First-principles data

amorphous SiO2 with 4.1 OH per nm², W(CO)6 adsorbed on a full inhibitor layer of (dimethylamino)trimethylsilane (bound by SiMe3(NMe2) + H* → SiC3H9* + C2H7N; 2.8 per nm²), less one molecule per cell,, 1.45 nm² cell, gas at 10 Pa by transition-state theory on r2SCAN+rVV10 (remark: not checked against measurements; one patch of a glass that a learned potential made; the slab has a lower form; with estimated vibrations) => log10(θ) at adsorption-desorption equilibrium for the intact molecule, 250 °C, reactions ignored -7.7